transition-state theory on r²SCAN+rVV10 run on OH-terminated amorphous SiO2 (4.1 OH nm⁻²), reaction [CH3O3S]* + Mo(CO)6 → [CH3O3S]Mo(CO)5* + CO at a full inhibitor layer of methanesulfonic acid (bound by MeSO3H + OH* → CH3SO3* + H2O; 3.4 per nm²), 1.45 nm² cell, gas at 10 Pa (remark: not checked against measurements; one patch of a glass that a learned potential made; the slab has a lower form; with estimated vibrations) finished: decadic logarithm of the rate constant for release of the gaseous product from the surface in s⁻¹ at 250 °C = 12.7, log10 of the reactive sticking coefficient at 250 °C = -13.1
transition-state theory on r²SCAN+rVV10 run on amorphous TiO2 (4.1 OH/nm²) after the reaction Ru(dmbd)(CO)3 → Ru(dmbd)(CO)2* + CO, reaction Ru(dmbd)(CO)2* + H2 → Ru(dmbd)(CO)2(H2) (which leaves the surface), 1.46 nm² cell, gas at 10 Pa (remark: not checked against measurements; one patch of a glass that a learned potential made) finished: decadic logarithm of the rate constant for release of the gaseous product from the surface in s⁻¹ at 250 °C = 11.4, log10 of the reactive sticking coefficient at 250 °C = -5.2
transition-state theory on optB88-vdW//r²SCAN+rVV10 run on OH-terminated amorphous HfO2 (6.7 OH nm⁻²), reaction O-H* + HfCp2Cl2 → O-Hf(C5H5)Cl2* + CpH (HfCp2Cl2 = dichlorobis(cyclopentadienyl)hafnium) at a full inhibitor layer of acetic acid (bound by AcOH + OH* → C2H3O2* + H2O; 6.7 per nm²), less one molecule per cell,, 1.19 nm² cell, gas at 10 Pa (remark: not checked against measurements; a surface atom is drawn up, over an unknown barrier; one patch of a glass that a learned potential made; with estimated vibrations) finished: decadic logarithm of the rate constant for release of the gaseous product from the surface in s⁻¹ at 250 °C = 13.0
transition-state theory on r²SCAN+rVV10 run on amorphous Al2O3 with 7.2 OH per nm², reaction O-H* + AlMe3 → O-AlMe2* + CH4 (AlMe3 = trimethylaluminium) at a full inhibitor layer of bis(dimethylamino)dimethylsilane (bound by SiMe2(NMe2)2 + H* → SiC4H12N* + C2H7N; 1.8 per nm²), less one molecule per cell,, 1.11 nm² cell, gas at 10 Pa (remark: not checked against measurements; one patch of a glass that a learned potential made; the slab has a lower form; with estimated vibrations) finished: decadic logarithm of the rate constant for release of the gaseous product from the surface in s⁻¹ at 250 °C = 11.6, log10 of the reactive sticking coefficient at 250 °C = 0.0
transition-state theory on optB88-vdW//r²SCAN+rVV10 run on a-Si3N4 surface bearing 4.3 NH2 groups and 4.3 NH groups per nm², reaction W(CO)6 → W(CO)5* + CO, 1.16 nm² cell, gas at 10 Pa (remark: not checked against measurements; its edge-sharing tetrahedra may be unusually reactive; one patch of a glass that a learned potential made; the slab has a lower form; with estimated vibrations) finished: decadic logarithm of the rate constant for release of the gaseous product from the surface in s⁻¹ at 250 °C = 12.8
transition-state theory on r²SCAN+rVV10 run on OH-covered Cu2O(100) (5.6 bridging OH per nm²), a model for native Cu oxide, reaction Ru(tmm)(CO)3 → Ru(tmm)(CO)2* + CO (Ru(tmm)(CO)3 = tricarbonyl(trimethylenemethane)ruthenium) at a full inhibitor layer of ethanol (bound by EtOH + OH* → C2H5O* + H2O; 5.6 per nm²), less one molecule per cell,, 1.43 nm² cell, gas at 10 Pa (remark: not checked against measurements; with estimated vibrations) finished: decadic logarithm of the rate constant for release of the gaseous product from the surface in s⁻¹ at 250 °C = 2.9, log10 of the reactive sticking coefficient at 250 °C = -21.9